formula & symmetry & case & theory & remark & result \\
\hline
MgIn2P2 & P63/mmc & - & MACE-MPA-0 (machine-learned potential) & - & volume 23.3 Å³/atom \\
Rh5In7 & I4mm & - & HSE & - & density of states within about 0.4 eV of the Fermi level 0.446 states/eV per atom \\
Sr$_6$SeTe$_5$ & #12 & - & MACE-MPA-0 (machine-learned potential) & - & shear modulus (Hill average) 21.85 GPa; Young's modulus (Hill average) 54.20 GPa; Poisson's ratio (Hill average) 0.240; longitudinal speed of sound in a polycrystal 3.697 km/s; transverse speed of sound in a polycrystal 2.162 km/s; elastic Debye temperature 214.6 K \\
CsCaMnCl6 & C2 & (100) surface, 6.9 Å film & DFT-LDA & - & electron affinity 5.91 eV \\
BaPb$_3$SeS$_3$ & #139 & - & HSE & - & density 6.698 g/cm³; mean distance to the nearest neighbour 2.991 Å; lattice constant a 6.142 Å; lattice constant c 24.55 Å; mean distance from S to its 6 nearest neighbours 3.065 Å; mean distance from Se to its 6 nearest neighbours 3.087 Å \\
PtPd$_3$P & #12 & (110) slab, 10.6 Å film & HSE & - & work function 4.65 eV \\
Ti$_5$TaCo$_6$ & #65 & (010) slab, 18.8 Å film & EAM (force field) & - & surface energy 1.62 J/m2 \\
AuSn$_2$Sb & #166 & (10$\bar{1}$0) slab, 7.3 Å film & r²SCAN & doubtful & density of states within about 0.2 eV of the Fermi level 0.290 states/eV per atom \\
YbPdZn & #62 & - & GGA-PBEsol & doubtful: the average over energy may be far from the value at the Fermi level itself, and can even change the other way & density of states within about 0.4 eV of the Fermi level 3.673 states/eV per atom \\
NaReF$_6$ & #225 & (001) slab, 12.6 Å film & DFT-LDA & doubtful: it includes the strain energy of another functional's geometry & surface energy 0.33 J/m2 \\
ordered ReS1.5Se0.5 & P-1 & ultrathin sheet, 1 monolayer & N12-SX & - & electron affinity 4.21 eV \\
ScIr$_2$Ga$_4$ & #166 & neutral Ir antisite on the Ga site (Ir$_\text{Ga}$) (10-fold site), 49-atom cell, from the pure elements & BEEF-vdW & doubtful: it includes the strain energy of another functional's geometry & formation energy 0.74 eV \\
Rh$_2$Al$_3$ & #164 & neutral Al monovacancy (V$_\text{Al}$) (6-fold site), 30-atom cell & r²SCAN & - & density of states within about 0.4 eV of the Fermi level 0.484 states/eV per atom \\
HfSSe & #8 & - & HSE06+D3 & - & lattice constant a 13.96 Å; lattice constant b 3.678 Å; lattice constant c 14.15 Å; density 6.619 g/cm³; mean distance to the nearest neighbour 2.571 Å; β of the conventional cell 91.19 ° \\
CaAu$_2$Zn$_5$ & #71 & neutral interstitial N (N$_\text{i}$), 24-atom cell, from the pure elements & vdW-DF-C09 & doubtful: it includes the strain energy of another functional's geometry & formation energy -0.05 eV \\
chalcopyrite CuInSe2 & I-42d & Y substituting for In, 1 in 8 & GGA-PBEsol & - & substitution energy -2.23 eV \\
CoCrP2 & Pmc21 & (010) surface, 11.5 Å film & r²SCAN & - & work function 3.98 eV \\
Hf$_4$CuZn & #124 & - & PET-OMat-S (machine-learned potential) & - & lowest optical phonon at the zone centre (negative if imaginary) 60.02 cm⁻¹ \\
SrSbAsO6 & P312 & (11-20) surface, 5.1 Å film & HSEsol & - & computed smallest direct gap 4.483 eV \\
MgTaIrZn & #216 & (110) slab, 13.3 Å film & GGA-PBEsol & - & work function 4.39 eV \\
FrRb$_2$Br$_3$ & #164 & - & r2SCAN+SOC & doubtful: it includes the strain energy of another functional's geometry & formation energy -2.06 eV/atom \\
CaIrGaAl & #12 & (001) slab, 7.1 Å film & HSE & - & density of states within about 0.2 eV of the Fermi level 0.352 states/eV per atom \\
AgCu8In3 & P3m1 & Ge substituting for In (next to 3 Ag, 12 Cu and 1 In), 1 in 9 & r²SCAN & - & lattice constant a 4.998 Å; lattice constant c 7.897 Å; mean distance from the doped site to its 16 nearest neighbours 2.920 Å; change in volume per atom -0.471 % \\
ordered BeZn$_2$Te$_{0.5}$Se$_{2.5}$ & #8 & - & PET-OMAD-S+D3(BJ) (machine-learned potential) & - & formation energy -0.54 eV/atom \\
C15 NbCo$_2$ & - & Hf-for-Co substitution (Hf$_\text{Co}$), 1 in 16 & HSE12s & - & density of states within about 0.4 eV of the Fermi level 0.726 states/eV per atom \\
Zr$_3$NbS$_8$ & #166 & 2D form, 2 layers & rev-vdW-DF2 & - & cleavage energy 0.37 J/m2 \\
LaBrI$_2$ & #11 & (010) slab, 11.4 Å film & r²SCAN & - & electron affinity 3.71 eV \\
KAuH$_3$ & I4/mmm & K-site Rb, 1 in every 8 substituted & r²SCAN & - & lattice constant a 5.853 Å; lattice constant c 8.514 Å; mean distance from the doped site to its 12 nearest neighbours 3.047 Å; change in volume per atom 1.820 % \\
ordered NaNbSe$_{1.5}$S$_{0.5}$ & #156 & neutral Na monovacancy (V$_\text{Na}$) (next to 3 S and 3 Se), 32-atom cell, from the pure elements & r²SCAN & - & formation energy 1.40 eV \\
BaAl$_2$Ti$_2$O$_8$ & #147 & - & GGA-PBEsol & - & shear modulus (Hill average) 27.81 GPa; Young's modulus (Hill average) 74.44 GPa; elastic constant C11 128.9 GPa; elastic constant C12 64.14 GPa; elastic constant C13 52.92 GPa \\
Fe$_5$Co$_6$Si & #71 & neutral Fe monovacancy (V$_\text{Fe}$) (site 2 of 3), 24-atom cell, from the pure elements & GAM & doubtful: it includes the strain energy of another functional's geometry & formation energy 3.14 eV \\
Ti3C2O & C2/m & - & r2SCAN+SOC & - & density of states within about 0.4 eV of the Fermi level 0.329 states/eV per atom \\